Simulation summary

When Y4AlN5 (space group #139) (on the lattice of Sc4AlN5) is calculated with GGA-PBEsol, the mean distance to the nearest neighbour is 2.101 Å and the mean distance from the Y site to its 6 nearest neighbours is 2.224 Å. We ran GGA-PBEsol on a nanosheet of HfSnSe4 (on the lattice of HfSnS4) and found that its mean distance to the nearest neighbour is 2.647 Å, its height between the outermost atoms is 3.286 Å and its mean distance from the Se site to its 3 nearest neighbours is 2.665 Å. We ran r²SCAN on SnGe5N8 (space group #166) (-2.4% biaxial strain in the (11-20) plane, other dimensions held) and found that its mean distance to the nearest neighbour is 1.905 Å, its shortest distance from Ge to its first shell of neighbours is 1.849 Å and its longest distance from Ge to its first shell of neighbours is 2.015 Å. We ran r²SCAN on SrLaCuO4 (space group #107) (+3% biaxial strain in the (001) plane, other dimensions held) and found that its mean distance to the nearest neighbour is 2.135 Å, its shortest distance from La to its first shell of neighbours is 2.374 Å and its longest distance from La to its first shell of neighbours is 2.815 Å. When ZnWO3 (space group #167) (+1.5% uniaxial strain along [11-20], other dimensions held) is calculated with GGA-PBEsol, the mean distance to the nearest neighbour is 2.012 Å, the shortest distance from Zn to its first shell of neighbours is 2.018 Å and the longest distance from Zn to its first shell of neighbours is 2.027 Å. When CSi9 (space group #82) (+4.5% shear strain between [100] and [001]) is calculated with r²SCAN, the mean distance to the nearest neighbour is 2.128 Å, the shortest distance from Si to its first shell of neighbours is 1.928 Å and the longest distance from Si to its first shell of neighbours is 2.388 Å. We ran GGA-PBEsol on TaSiC2 (space group P63mc) (+3.6% shear strain between [1-100] and [11-20]) and found that its mean distance to the nearest neighbour is 1.946 Å, its shortest distance from C to its first shell of neighbours is 1.908 Å and its longest distance from C to its first shell of neighbours is 2.153 Å. We ran GGA-PBE on AgMo3 (space group #166) (on the lattice of CoMo3) and found that its mean distance to the nearest neighbour is 2.669 Å and its mean distance from the Ag site to its 8 nearest neighbours is 2.674 Å. When LaPd2Ge2 (space group I4/mmm) (+6.75% shear strain between [100] and [001]) is calculated with r²SCAN, the mean distance to the nearest neighbour is 2.648 Å, the shortest distance from La to its first shell of neighbours is 3.196 Å and the longest distance from La to its first shell of neighbours is 3.509 Å. We ran GGA-PBEsol on Hf6C5 (space group #12) (+2.4% biaxial strain in the (001) plane, other dimensions held) and found that its mean distance to the nearest neighbour is 2.256 Å, its shortest distance from Hf to its first shell of neighbours is 2.231 Å and its longest distance from Hf to its first shell of neighbours is 2.384 Å. When a nanosheet of ReMoO6 is calculated with LDA, the mean distance to the nearest neighbour is 1.794 Å, the height between the outermost atoms is 6.180 Å, the lattice constant a is 3.723 Å, the lattice constant b is 3.736 Å and the mean distance from the Re site to its 5 nearest neighbours is 1.851 Å. We ran GGA-PBEsol on a nanosheet of WVSe2Te2 and found that its mean distance to the nearest neighbour is 2.572 Å, its height between the outermost atoms is 3.914 Å, its lattice constant a is 3.236 Å, its lattice constant b is 6.097 Å and its mean distance from the V site to its 8 nearest neighbours is 2.651 Å. We ran LDA on a nanosheet of GeBi2STe3 and found that its mean distance to the nearest neighbour is 2.885 Å, its height between the outermost atoms is 10.52 Å, its lattice constant a is 4.145 Å and its mean distance from the Bi site to its first shell of neighbours is 2.973 Å. We ran GGA-PBEsol on A15 V3Ga (+1.12% shear strain between [110] and [001]) and found that its mean distance to the nearest neighbour is 2.431 Å, its shortest distance from V to its first shell of neighbours is 2.361 Å and its longest distance from V to its first shell of neighbours is 2.923 Å. When M'-YTaO4 (space group P2/c) (+2.4% biaxial strain in the (001) plane, other dimensions held) is calculated with GGA-PBEsol, the mean distance to the nearest neighbour is 1.992 Å, the shortest distance from Y to its first shell of neighbours is 2.275 Å and the longest distance from Y to its first shell of neighbours is 2.643 Å. When Ba2MnFeO6 (space group P4/mmm) (-2.4% uniaxial strain along [100], other dimensions held) is calculated with GGA-PBEsol, the mean distance to the nearest neighbour is 2.086 Å, the shortest distance from O to its first shell of neighbours is 1.903 Å and the longest distance from O to its first shell of neighbours is 1.955 Å.